[r²SCAN] HfZrN2 (P4/mmm, No. 123): average DOS within approximately ±0.2 eV of the Fermi level = 0.297 states/eV per atom
[GGA-PBE] HfTa (P4/mmm, No. 123), on the lattice of NbTa: average DOS within approximately ±0.2 eV of the Fermi level = 1.351 states/eV per atom
[GGA-PBEsol] CaYb (Pmmn, No. 59), -1.5% uniaxial strain along [100]: average DOS within approximately ±0.2 eV of the Fermi level = 1.037 states/eV per atom, strain energy = 0.560 meV per atom, uniaxial stress (tension positive) = -0.367 GPa
[DFT-LDA] Mn3GaN (Pm-3m, No. 221), +1.5% biaxial strain in the (001) plane, other dimensions held: average DOS within approximately ±0.2 eV of the Fermi level = 0.752 states/eV per atom, degree of spin polarisation around EF = -27.99 %, highest spin moment of any atom = 1.028 Bohr magnetons [measured: unstrained Mn3GaN (cubic, Pm-3m): ordered moment 2.34 μB (for Mn, 4.2 K)]
[revPBE] Mn2CoPd (P4/mmm): average DOS within approximately ±0.2 eV of the Fermi level = 0.464 states/eV per atom, average electron speed at the Fermi level = 3.728 10⁵ m/s, degree of spin polarisation around EF = 55.17 %, highest spin moment of any atom = 3.515 Bohr magnetons
[PBE+D3(BJ)] AlIn3N2As2 (Pm), -0.75% uniaxial strain along [100]: average DOS within approximately ±0.2 eV of the Fermi level = 0.135 states/eV per atom, strain energy = 0.128 meV per atom, uniaxial stress (tension positive) = -0.293 GPa
[r²SCAN] MgLiSn (F-43m, No. 216): average DOS within approximately ±0.2 eV of the Fermi level = 0.401 states/eV per atom, average electron speed at the Fermi level = 8.696 10⁵ m/s, Hill shear modulus = 14.89 GPa, Hill Young's modulus EH = 39.42 GPa, elastic stiffness coefficient c11 = 53.80 GPa, elastic stiffness coefficient c12 = 28.90 GPa
[GGA-PBE] TaNbRu5Co (Pmm2, No. 25): average DOS within approximately ±0.2 eV of the Fermi level = 1.153 states/eV per atom, degree of spin polarisation around EF = -7.01 %, highest spin moment of any atom = 0.309 Bohr magnetons
[DFT-LDA] GaSb (I-4m2, No. 119), at 1.5 GPa: average DOS within approximately ±0.2 eV of the Fermi level = 0.387 states/eV per atom, average electron speed at the Fermi level = 12.04 10⁵ m/s
[r²SCAN] NiSi2 (Fm-3m): average DOS within approximately ±0.2 eV of the Fermi level = 0.271 states/eV per atom, average electron speed at the Fermi level = 6.660 10⁵ m/s
[DFT-LDA] LiHgB2C2 (P-3m1): average DOS within approximately ±0.2 eV of the Fermi level = 0.238 states/eV per atom
[WC] Hg5S3Se2 (R-3m) (remark: doubtful): average DOS within approximately ±0.2 eV of the Fermi level = 0.354 states/eV per atom
[GGA-PBE] BaSn5 (P6/mmm, No. 191): average DOS within approximately ±0.2 eV of the Fermi level = 0.522 states/eV per atom
[r²SCAN] Co3Ni (P-6m2, No. 187): average DOS within approximately ±0.2 eV of the Fermi level = 0.744 states/eV per atom, average electron speed at the Fermi level = 3.759 10⁵ m/s, degree of spin polarisation around EF = -66.51 %, highest spin moment of any atom = 1.808 Bohr magnetons
[GGA-PBEsol] Heusler NiCo2Ge (Fm-3m, No. 225): average DOS within approximately ±0.2 eV of the Fermi level = 1.303 states/eV per atom, average electron speed at the Fermi level = 2.230 10⁵ m/s, degree of spin polarisation around EF = -56.51 %, elastic stiffness coefficient c11 = 212.7 GPa, elastic stiffness coefficient c12 = 219.6 GPa, elastic stiffness coefficient c44 = 144.0 GPa
[r²SCAN+rVV10] HfMoSe3Te (P3m1, No. 156), +2.25% shear strain between [11-20] and [0001]: average DOS within approximately ±0.2 eV of the Fermi level = 0.282 states/eV per atom, strain energy = 0.351 meV per atom, τ_shear = 0.191 GPa
[AM05] BaSrMo2O6 (P4/mmm, No. 123), -3.6% biaxial strain in the (001) plane: average DOS within approximately ±0.2 eV of the Fermi level = 0.337 states/eV per atom
[GGA-PBEsol] TiNbVN3 (Imm2, No. 44), +3.38% shear strain between [100] and [001]: average DOS within approximately ±0.2 eV of the Fermi level = 0.547 states/eV per atom, strain energy = 8.543 meV per atom, τ_shear = 8.476 GPa
[GGA-PBEsol] V2CN (P-3m1, No. 164), -2% uniaxial strain along [0001]: average DOS within approximately ±0.2 eV of the Fermi level = 0.776 states/eV per atom, degree of spin polarisation around EF = -6.69 %, highest spin moment of any atom = 0.430 Bohr magnetons, strain energy = 7.349 meV per atom, uniaxial stress (tension positive) = -13.28 GPa
[GGA-PBEsol] LiMgPt4 (P-6, No. 174), +2.4% biaxial strain in the (0001) plane: average DOS within approximately ±0.2 eV of the Fermi level = 0.516 states/eV per atom, strain energy = 17.80 meV per atom, ⟨σ∥⟩ (tension positive) = 7.637 GPa
[rev-vdW-DF2] HfMoS2Te2 (P3m1, No. 156), +0.8% biaxial strain in the (0001) plane: average DOS within approximately ±0.2 eV of the Fermi level = 0.392 states/eV per atom, strain energy = 1.031 meV per atom, ⟨σ∥⟩ (tension positive) = 0.950 GPa
[GGA-PBEsol] LiCdSn (P63/mmc, No. 194), on the lattice of LiMgSn (remark: doubtful): average DOS within approximately ±0.2 eV of the Fermi level = 0.441 states/eV per atom
[GGA-PBE] W3GaC (Pm-3m, No. 221), on the lattice of Mn3GaC: average DOS within approximately ±0.2 eV of the Fermi level = 0.457 states/eV per atom
[GGA-PBEsol] FeMoSi2 (P21, No. 4), -1% biaxial strain in the (001) plane: average DOS within approximately ±0.2 eV of the Fermi level = 0.765 states/eV per atom, highest spin moment of any atom = 0.000 Bohr magnetons, strain energy = 2.579 meV per atom, ⟨σ∥⟩ (tension positive) = -3.131 GPa